crystal, space group, case, theory, result
monoclinic Cr3 O9 Sn2, "Cc, #9", -, PBE+U, lattice parameter a 7.963 Å; unit-cell parameter b 17.02 Å; lattice parameter c 7.059 Å; angle between the a and c axes of the conventional cell 121.1 deg
orthorhombic ordered In0.5Al0.5As0.5P0.5, "Pmm2, #25", -1% [100] uniaxial strain, DFT-PBE, lattice parameter a 4.066 Å; unit-cell parameter b 4.138 Å; lattice parameter c 5.875 Å; density 4.161 g/cm^3; avg. NN distance r_NN 2.471 Å; min. As–1NN distance 2.484 Å
monoclinic ordered In0.5GaAl0.5O3, "Cm, #8", +1% [010] uniaxial strain, DFT-PBEsol, lattice parameter a 12.36 Å; unit-cell parameter b 3.126 Å; lattice parameter c 5.915 Å; density 5.633 g/cm^3; avg. NN distance r_NN 1.881 Å; min. O–1NN distance 1.830 Å
CoZrNb2O8, P2, -, PBE+U, lattice parameter a 4.839 Å; unit-cell parameter b 5.814 Å; lattice parameter c 5.156 Å; angle between the a and c axes of the conventional cell 90.80 deg